{"formula": "Co2Fe5Ni5", "sg": "C2/m", "xc": "EAM (force field)", "remark": "doubtful: it relaxed to a cell whose proportions differ from the given one's by over 8%", "lowest optical phonon frequency at Γ (imaginary shown as negative) [1/cm]": 140.9}
{"formula": "Rb2TlAuH6", "sg": "Fm-3m", "xc": "DFT (PBEsol)", "lowest optical phonon frequency at Γ (imaginary shown as negative) [1/cm]": 77.28}
{"formula": "Au4Ge", "sg": "I4/m", "xc": "PET-OMAD-S (machine-learned potential)", "lowest optical phonon frequency at Γ (imaginary shown as negative) [1/cm]": 55.48}
{"formula": "CH4N2O", "sg": "P2_12_12", "case": "pressure: 0.5 GPa", "xc": "PET-MAD-S 1.6+D3(BJ) (machine-learned potential)", "remark": "doubtful: it relaxed to a cell whose proportions differ from the given one's by over 8%", "lowest optical phonon frequency at Γ (imaginary shown as negative) [1/cm]": 71.34}
{"formula": "Mg3Be2Se4Te", "sg": "R3m", "xc": "PET-OMat-S (machine-learned potential)", "lowest optical phonon frequency at Γ (imaginary shown as negative) [1/cm]": 33.17}
{"formula": "ScB12", "sg": "Fm-3m", "xc": "PET-OMat-S (machine-learned potential)", "lowest optical phonon frequency at Γ (imaginary shown as negative) [1/cm]": -45.38}
{"formula": "Sc5Sb4Se", "sg": "I4/m", "xc": "DFT (PBEsol)", "lowest optical phonon frequency at Γ (imaginary shown as negative) [1/cm]": 63.03}
{"formula": "TaMnNi2", "sg": "P4/mmm", "xc": "DFT (PBEsol)", "lowest optical phonon frequency at Γ (imaginary shown as negative) [1/cm]": 155.6}
{"formula": "FeInF6", "sg": "R-3m", "xc": "r2SCAN meta-GGA", "remark": "not the ground state", "lowest optical phonon frequency at Γ (imaginary shown as negative) [1/cm]": -120.6}
{"formula": "MoCo2PtSi5", "sg": "Cm", "xc": "MACE-MPA-0 (machine-learned potential)", "lowest optical phonon frequency at Γ (imaginary shown as negative) [1/cm]": 80.67}
{"formula": "Si4CN3", "sg": "Cmmm", "xc": "PET-MAD-S 1.6 (machine-learned potential)", "lowest optical phonon frequency at Γ (imaginary shown as negative) [1/cm]": -415.6}
{"formula": "AgBiS2", "sg": "P4mm", "xc": "PBEsol+D3(BJ)", "remark": "doubtful: it relaxed to a cell whose proportions differ from the given one's by over 8%", "lowest optical phonon frequency at Γ (imaginary shown as negative) [1/cm]": 17.37}
{"formula": "RuPt2AgAu4", "sg": "R-3m", "xc": "MACE-MPA-0 (machine-learned potential)", "lowest optical phonon frequency at Γ (imaginary shown as negative) [1/cm]": 47.53}
{"formula": "SbB3N2P2", "sg": "P3m1", "xc": "MACE-MPA-0 (machine-learned potential)", "remark": "doubtful: it relaxed to a cell whose proportions differ from the given one's by over 8%", "lowest optical phonon frequency at Γ (imaginary shown as negative) [1/cm]": 51.98}
{"formula": "Cd4ZnHgSe6", "sg": "P1", "xc": "Stillinger-Weber (force field)", "lowest optical phonon frequency at Γ (imaginary shown as negative) [1/cm]": 67.85}
{"formula": "AgCdSbS4", "sg": "I-4", "xc": "PET-OMat-S+D3(BJ) (machine-learned potential)", "lowest optical phonon frequency at Γ (imaginary shown as negative) [1/cm]": 43.56}
{"formula": "Sc2S2Te", "sg": "Immm", "xc": "PET-OMat-S (machine-learned potential)", "lowest optical phonon frequency at Γ (imaginary shown as negative) [1/cm]": 36.30}
{"formula": "C4H5BrN2O", "sg": "P-1", "case": "pressure: 4 GPa", "xc": "PET-MAD-S 1.6+D3(BJ) (machine-learned potential)", "lowest optical phonon frequency at Γ (imaginary shown as negative) [1/cm]": 54.84}
{"formula": "SrAgAs", "sg": "Immm", "xc": "DFT (PBEsol)", "lowest optical phonon frequency at Γ (imaginary shown as negative) [1/cm]": 45.72}
{"formula": "HfNb3C3Si", "sg": "R3m", "xc": "MACE-MPA-0 (machine-learned potential)", "lowest optical phonon frequency at Γ (imaginary shown as negative) [1/cm]": 89.67}
{"formula": "HgPb2Sn3Te5Se", "sg": "Cm", "xc": "PET-MAD-S 1.6 (machine-learned potential)", "lowest optical phonon frequency at Γ (imaginary shown as negative) [1/cm]": 21.02}
{"formula": "TiFe4In", "sg": "F-43m", "xc": "r2SCAN meta-GGA", "remark": "doubtful", "lowest optical phonon frequency at Γ (imaginary shown as negative) [1/cm]": 152.2}
{"formula": "Rb2TeCl4Br2", "sg": "I4/mmm", "xc": "optB88-vdW", "lowest optical phonon frequency at Γ (imaginary shown as negative) [1/cm]": -28.45}
{"formula": "Fe4Pd4Ni", "sg": "I4/mmm", "xc": "MACE-MPA-0 (machine-learned potential)", "lowest optical phonon frequency at Γ (imaginary shown as negative) [1/cm]": 98.03}
{"formula": "BaCaMnZn2As2O2", "sg": "I4mm", "xc": "SevenNet-0 (machine-learned potential)", "lowest optical phonon frequency at Γ (imaginary shown as negative) [1/cm]": 48.19}
{"formula": "WCu8", "sg": "I4/mmm", "xc": "PET-OMat-S (machine-learned potential)", "lowest optical phonon frequency at Γ (imaginary shown as negative) [1/cm]": 91.35}
{"formula": "C2N2Se4", "sg": "P2_1/c", "xc": "PET-MAD-S 1.6+D3(BJ) (machine-learned potential)", "lowest optical phonon frequency at Γ (imaginary shown as negative) [1/cm]": 24.24}
{"formula": "Sr2ZnPBi", "sg": "P2_1/m", "xc": "DFT (PBEsol)", "lowest optical phonon frequency at Γ (imaginary shown as negative) [1/cm]": 38.54}
{"formula": "AlSe", "case": "isolated sheet, biaxially strained in plane by +2%", "xc": "MACE-MPA-0 (machine-learned potential)", "lowest optical phonon frequency at Γ (imaginary shown as negative) [1/cm]": 58.58}
{"formula": "VS2H", "sg": "R3m", "xc": "HSE06+D3(BJ)", "lowest optical phonon frequency at Γ (imaginary shown as negative) [1/cm]": 275.1}
{"formula": "Sc3InGa2N6", "sg": "Amm2", "xc": "PET-MAD-S 1.6 (machine-learned potential)", "lowest optical phonon frequency at Γ (imaginary shown as negative) [1/cm]": -94.33}
{"formula": "C4H4N8O2", "sg": "P2_1/c", "case": "pressure: 4.5 GPa", "xc": "HSE06+D3(BJ)", "lowest optical phonon frequency at Γ (imaginary shown as negative) [1/cm]": 68.76}